formula, symmetry, method, result
Mo4S7Se, P3m1, PET-OMat-S+D3(BJ) (machine-learned potential), C44 13.51 GPa
CrHf2CN2, P3m1, GGA-PBEsol, C44 182.1 GPa; largest local spin magnetic moment μ_spin 1.779 μ_B; Voigt-Reuss-Hill Poisson ratio ν_VRH 0.223; longitudinal sound velocity vl (polycrystalline) 6.424 km/s; S-wave velocity of the polycrystalline material 3.836 km/s; Debye temperature (elastic) 574.0 K
SrCaF4, P4/mmm, SevenNet-0 (machine-learned potential), C44 25.58 GPa
wurtzite SiGe, -, GFN1-xTB (tight binding), C44 29.87 GPa; Voigt-Reuss-Hill Poisson ratio ν_VRH 0.284; longitudinal sound velocity vl (polycrystalline) 5.924 km/s; S-wave velocity of the polycrystalline material 3.251 km/s; Debye temperature (elastic) 378.6 K
CdAsSe3, R-3, rVV10, C44 9.09 GPa; highest Γ-point phonon frequency of the simulation cell 265.2 1/cm; Voigt-Reuss-Hill Poisson ratio ν_VRH 0.300
TiCuAl2, P4/mmm, PET-MAD-S 1.6 (machine-learned potential), C44 113.1 GPa; Voigt-Reuss-Hill Poisson ratio ν_VRH 0.256; longitudinal sound velocity vl (polycrystalline) 6.636 km/s; S-wave velocity of the polycrystalline material 3.801 km/s; Debye temperature (elastic) 517.0 K
Ga3Sc2AlP6, P31m, MACE-MPA-0 (machine-learned potential), C44 22.70 GPa; highest Γ-point phonon frequency of the simulation cell 382.1 1/cm; Voigt-Reuss-Hill Poisson ratio ν_VRH 0.341; longitudinal sound velocity vl (polycrystalline) 5.764 km/s; S-wave velocity of the polycrystalline material 2.833 km/s; Debye temperature (elastic) 334.2 K
Ga2TeSe, P-6m2, PET-OMat-S+D3(BJ) (machine-learned potential), C44 9.29 GPa